compound  space group  system  method  remark  magnetization M [μB per atom]
rutile nickel(II) fluoride  -  -  r²SCAN  not the ground state  0.7
Ni$_2$Co$_3$Pd$_2$  R3m  -2% biaxial strain parallel to (11$\bar{2}$0)  GGA-PBEsol  -  1.0